Computed values

TlSbS2 (C2/c) / DFT-r2SCAN / formation energy -0.40 eV/atom
TiTa4W (P4/mmm) / r2SCAN+rVV10 / volume 17.4 A^3/atom
BaBrCl (F-43m) / r2SCAN+rVV10, for one domain at 0 K / magnitude of the longitudinal piezoelectric coefficient d33 along c 0.0 pC/N
rock-salt LaP (Fm-3m) / r2SCAN+rVV10 / formation energy -1.82 eV/atom; vs lab value: formation enthalpy -72.2 kcal/mol, or -1.57 eV/atom (NaCl type)
YAgS2 (Pnma) / DFT-r2SCAN / calculated Kane energy parameter of the lowest vertical band-to-band transition 1.05 eV
rhombohedral CsPbF3 / DFT-HSE06 / calculated VBM–CBM gap 4.80 eV
LaBiTe4 (P4/nmm) / the learned potential PET-MAD, at its own relaxed structure and not DFT's / mean atomic volume of the MLFF-optimized structure 32.78 A^3/atom / formation energy from a machine learning potential at its own optimized geometries -0.878 eV/atom / machine-learned force field energy above the hull of competing phases at MLFF-optimised geometries 77 meV atom⁻¹
LiAlCl4 (Pmn21) / r2SCAN+rVV10 / total magnetic moment per atom 0.00 μB per atom